Task: estimate the r²SCAN result for an O atom (bonded to 1 Ga and 3 Zn; 3.28 Å from the defect) at interstitial H (charge +1; as a hydroxyl; nearest metals Ga at 2.3 Å, Zn at 2.4 Å, Ga at 2.4 Å, Ga at 2.6 Å and Zn at 2.7 Å) in amorphous Ga-Zn-O with Ga:Zn = 1:2 (remark: such values missed their lab check; a learned potential made the glass).
Answer: ¹⁷O NMR quadrupolar coupling parameter C_Q 3.23 MHz and electric-field-gradient (EFG) asymmetry η 0.60

Task: estimate the LAK on r2SCAN geometries result for an O atom (bonded to 1 In, 1 Ga and 2 Zn at 1.86 to 2.40 Å) in amorphous In-Ga-Zn oxide (In:Ga:Zn = 1:1:4) (defect-free, quenched sample 6) (remark: such values missed their lab check; a learned potential made the glass).
Answer: ¹⁷O NMR quadrupolar coupling parameter C_Q -3.13 MHz

Task: estimate the LAK on r2SCAN geometries result for an O atom (bonded to 1 In and 2 Ga at 1.86 to 2.18 Å) in amorphous phase of In-Ga-Zn-O with 1:2:1 cation stoichiometry (defect-free, melt-quenched sample 5) (remark: such values missed their lab check; a learned potential made the glass).
Answer: ¹⁷O NMR quadrupolar coupling parameter C_Q 5.15 MHz

Task: estimate the HSE06 on r2SCAN geometries result for an O atom (bonded to 2 In and 1 Ga; to 3 In and 1 Ga without the defect; 3.86 Å from the defect) at an O vacancy with one H 2.3 Å away (charge -1; as H on metal; the missing O was bonded to 2 In and 2 Ga; the metals nearest to the vacant site are In at 1.8 Å, Ga at 2.2 Å, In at 2.4 Å, Ga at 2.4 Å and In at 2.8 Å) in amorphous phase of In-Ga-Zn-O with 3:2:1 cation stoichiometry (remark: such values missed their lab check; a learned potential made the glass; metals trap two of the electrons, and in HSE06 such forms are almost never as stable as charge +1).
Answer: ¹⁷O NMR quadrupolar coupling parameter C_Q 4.57 MHz

Task: estimate the HSE06 on r2SCAN geometries result for an O atom (bonded to 3 In and 1 Zn; 3.19 Å from the defect) at an O vacancy holding two H (charge +2; as one H on metal and a hydroxyl; the missing O was bonded to 3 In; nearest metals In at 2.0 Å, In at 2.1 Å, In at 2.3 Å, Zn at 3.4 Å and In at 3.6 Å) in amorphous In-Zn-O with In:Zn = 5:1 (remark: such values missed their lab check; a learned potential made the glass).
Answer: ¹⁷O NMR quadrupolar coupling parameter C_Q -3.22 MHz

Q: What does LAK on r2SCAN geometries give for an O atom (bonded to 1 In, 1 Ga and 1 Zn at 1.83 to 2.20 Å) in amorphous In-Ga-Zn oxide (In:Ga:Zn = 1:3:2) (defect-free, quenched sample 8) (remark: such values missed their lab check; a learned potential made the glass)?
A: The ¹⁷O NMR quadrupolar coupling parameter C_Q is 4.68 MHz.

Q: What does r²SCAN give for an O atom (bonded to 3 Ga and 1 Zn; 3.28 Å from the defect) at interstitial H (charge -1; as H on metal; nearest metals Ga at 1.6 Å, Zn at 2.0 Å, Ga at 3.1 Å, Zn at 3.1 Å and Zn at 3.2 Å) in amorphous Ga-Zn-O with Ga:Zn = 5:1 (remark: such values missed their lab check; a learned potential made the glass; usually not the lowest form at this charge; includes a lasting rearrangement of the glass; the sign means little, as η is near 1)?
A: The ¹⁷O NMR quadrupolar coupling parameter C_Q is 2.93 MHz and the electric-field-gradient (EFG) asymmetry η is 0.92.

Task: estimate the LAK on r2SCAN geometries result for an O atom (bonded to 1 Ga and 3 Zn at 1.85 to 2.05 Å) in amorphous In-Ga-Zn oxide (In:Ga:Zn = 1:4:1) (defect-free, quenched sample 4) (remark: such values missed their lab check; a learned potential made the glass; the sign means little, as η is near 1).
Answer: ¹⁷O NMR quadrupolar coupling parameter C_Q -2.62 MHz

Task: estimate the LAK on r2SCAN geometries result for an O atom (bonded to 4 Zn; 2.59 Å from the defect) at an O vacancy holding one H (charge -1; as H on metal; the missing O was bonded to 2 Ga and 1 Zn; nearest metals Ga at 1.4 Å, Ga at 1.6 Å, Zn at 1.7 Å, Zn at 3.2 Å and Zn at 3.3 Å) in amorphous Ga-Zn-O with Ga:Zn = 1:5 (remark: such values missed their lab check; a learned potential made the glass; it may ionize in a larger cell; metals trap two of the electrons, and in HSE06 such forms are almost never as stable as charge +1).
Answer: ¹⁷O NMR quadrupolar coupling parameter C_Q -2.10 MHz

Q: What does LAK on r2SCAN geometries give for an O atom (bonded to 3 In and 1 Zn at 1.90 to 2.36 Å) in amorphous In-Ga-Zn oxide (In:Ga:Zn = 5:1:3) (defect-free, quenched sample 6) (remark: such values missed their lab check; a learned potential made the glass)?
A: The ¹⁷O NMR quadrupolar coupling parameter C_Q is -2.32 MHz.

Q: What does LAK on r2SCAN geometries give for an O atom (bonded to 3 Ga; 3.49 Å from the defect) at interstitial H (charge +1; as a hydroxyl; nearest metals Ga at 2.4 Å, Ga at 2.5 Å, Ga at 2.8 Å, Ga at 3.0 Å and Ga at 3.1 Å) in amorphous Ga2O3 (a-Ga2O3) (remark: such values missed their lab check; a learned potential made the glass; includes a lasting rearrangement of the glass)?
A: The ¹⁷O NMR quadrupolar coupling parameter C_Q is 4.29 MHz.

Q: What does r2SCAN with semicore states give for an O atom (bonded to 3 In and 1 Zn at 2.06 to 2.16 Å) in amorphous In-Zn-O with In:Zn = 2:1 (defect-free, melt-quenched sample 5) (remark: such values missed their lab check; a learned potential made the glass)?
A: The ¹⁷O NMR quadrupolar coupling parameter C_Q is 2.06 MHz.

Q: What does r2SCAN with semicore states give for an O atom (bonded to 4 Zn at 1.92 to 2.02 Å) in amorphous In-Zn-O with In:Zn = 1:2 (defect-free, melt-quenched sample 6) (remark: such values missed their lab check; a learned potential made the glass)?
A: The ¹⁷O NMR quadrupolar coupling parameter C_Q is -3.81 MHz.

Q: What does r2SCAN with semicore states give for an O atom (bonded to 3 Ga at 1.88 to 1.92 Å) in amorphous In-Ga-O with In:Ga = 1:5 (defect-free, melt-quenched sample 7) (remark: such values missed their lab check; a learned potential made the glass)?
A: The ¹⁷O NMR quadrupolar coupling parameter C_Q is 3.58 MHz.

Q: What does r2SCAN with semicore states give for an O atom (bonded to 1 In, 1 Ga and 2 Zn at 1.98 to 2.19 Å) in amorphous phase of In-Ga-Zn-O with 2:1:2 cation stoichiometry (defect-free, melt-quenched sample 5) (remark: such values missed their lab check; a learned potential made the glass)?
A: The ¹⁷O NMR quadrupolar coupling parameter C_Q is 2.38 MHz.

Task: estimate the r²SCAN result for an O atom (bonded to 4 In; 3.90 Å from the defect) at an O vacancy holding two H (charge +2; as one H on metal and a hydroxyl; the missing O was bonded to 3 In and 1 Zn; nearest metals Zn at 1.8 Å, In at 2.2 Å, In at 2.3 Å, In at 2.8 Å and In at 3.0 Å) in amorphous In-Zn-O with In:Zn = 1:1 (remark: such values missed their lab check; a learned potential made the glass; the sign means little, as η is near 1).
Answer: ¹⁷O NMR quadrupolar coupling parameter C_Q 1.68 MHz and electric-field-gradient (EFG) asymmetry η 0.90

Q: What does r²SCAN give for an O atom (bonded to 1 In and 3 Zn; 3.74 Å from the defect) at interstitial H (charge +1; as a hydroxyl; nearest metals Zn at 2.4 Å, Zn at 2.4 Å, Zn at 2.5 Å, In at 2.7 Å and Zn at 2.7 Å) in amorphous In-Zn oxide (In:Zn = 1:5) (remark: such values missed their lab check; a learned potential made the glass)?
A: The ¹⁷O NMR quadrupolar coupling parameter C_Q is -2.38 MHz and the electric-field-gradient (EFG) asymmetry η is 0.25.

Task: estimate the LAK on r2SCAN geometries result for an O atom (bonded to 2 In and 1 Ga; 3.10 Å from the defect) at an O vacancy (charge 0; the missing O was bonded to 2 In and 2 Ga; nearest metals In at 1.9 Å, Ga at 1.9 Å, Ga at 2.4 Å, In at 2.4 Å and In at 3.6 Å) in amorphous phase of In-Ga-Zn-O with 2:3:1 cation stoichiometry (remark: such values missed their lab check; a learned potential made the glass).
Answer: ¹⁷O NMR quadrupolar coupling parameter C_Q 4.71 MHz

Task: estimate the LAK on r2SCAN geometries result for an O atom (bonded to 3 In and 1 Ga at 1.87 to 2.45 Å) in amorphous In-Ga oxide (In:Ga = 1:1) (defect-free, quenched sample 5) (remark: such values missed their lab check; a learned potential made the glass).
Answer: ¹⁷O NMR quadrupolar coupling parameter C_Q 2.48 MHz

Q: What does r²SCAN give for an O atom (neighbours Zn at 1.96 Å (which has 4 O), Ga at 1.99 Å (5 O), Zn at 2.03 Å (4 O), Zn at 2.06 Å (4 O); 3.7 Å from the defect) at interstitial H (charge -1; as H on metal; nearest metals Zn at 1.7 Å, Zn at 1.7 Å, Zn at 2.6 Å, Zn at 2.7 Å and Zn at 3.0 Å) in amorphous phase of In-Ga-Zn-O with 2:1:3 cation stoichiometry (remark: such values missed their lab check; a learned potential made the glass; usually not the lowest form at this charge; includes a lasting rearrangement of the glass)?
A: The ¹⁷O NMR quadrupolar coupling parameter C_Q is 2.46 MHz and the electric-field-gradient (EFG) asymmetry η is 0.22.

Task: estimate the LAK on r2SCAN geometries result for an O atom (bonded to 4 Zn at 1.97 to 2.00 Å) in amorphous In-Zn oxide (In:Zn = 1:3) (defect-free, quenched sample 7) (remark: such values missed their lab check; a learned potential made the glass).
Answer: ¹⁷O NMR quadrupolar coupling parameter C_Q -2.01 MHz

Task: estimate the LAK on r2SCAN geometries result for an O atom (bonded to 1 In, 1 Ga and 1 Zn; 2.79 Å from the defect) at an O vacancy with one H 2.1 Å away (charge -1; as H on metal; the missing O was bonded to 2 In and 1 Ga; the metals nearest to the vacant site are Ga at 1.5 Å, In at 1.7 Å, In at 2.3 Å, Ga at 3.8 Å and In at 3.9 Å) in amorphous In-Ga-Zn oxide (In:Ga:Zn = 2:1:1) (remark: such values missed their lab check; a learned potential made the glass; metals trap two of the electrons, and in HSE06 such forms are almost never as stable as charge +1).
Answer: ¹⁷O NMR quadrupolar coupling parameter C_Q 4.45 MHz

Q: What does r²SCAN give for an O atom (bonded to 2 In and 1 Ga; 3.34 Å from the defect) at an O vacancy holding one H (charge +1; as H on metal; the missing O was bonded to 3 In and 1 Ga; nearest metals In at 2.1 Å, In at 2.1 Å, Ga at 2.4 Å, In at 2.6 Å and In at 3.6 Å) in amorphous In-Ga oxide (In:Ga = 3:1) (remark: such values missed their lab check; a learned potential made the glass)?
A: The ¹⁷O NMR quadrupolar coupling parameter C_Q is 4.73 MHz and the electric-field-gradient (EFG) asymmetry η is 0.53.

Task: estimate the LAK on r2SCAN geometries result for an O atom (bonded to 1 In and 2 Ga at 1.84 to 2.17 Å) in amorphous In-Ga-O with In:Ga = 2:1 (defect-free, melt-quenched sample 7) (remark: such values missed their lab check; a learned potential made the glass).
Answer: ¹⁷O NMR quadrupolar coupling parameter C_Q 4.26 MHz